Crystal & Space group & System & Functional & Remark & Surface energy γ [J/m^2] \\
\hline
Ti6ZrGe4 & R-3m & (0001) surface plane, 14.0 Å thin film & PET-OMat-S (machine-learned potential) & - & 1.67 \\
MnKSbI6 & P312 & (11-20) surface plane, 11.3 Å thin film & HSE06 hybrid DFT & - & 0.10 \\
Sc6N5 & C2/m & (110) surface plane, 4.5 Å thin film & r2SCAN meta-GGA & - & 2.22 \\
Al8Rh & I4/mmm & (101) surface plane, 10.7 Å thin film & r2SCAN meta-GGA & - & 1.11 \\
Cu13Pt2 & P-1 & (001) surface plane, 10.9 Å thin film & r²SCAN+SOC & doubtful: it includes the strain energy of another functional's geometry & 1.80 \\
Rh2CrTe4 & C2/m & (001) surface plane, 11.8 Å thin film & r2SCAN meta-GGA & doubtful: it includes the strain energy of another functional's geometry & 1.08 \\
famatinite-type Ga3InN4 & - & (100) surface plane, 6.9 Å thin film & r2SCAN meta-GGA & - & 2.62 \\
Ag2AuS2 & I4/mmm & (101) surface plane, 7.2 Å thin film & DFT (PBEsol) & - & 0.39 \\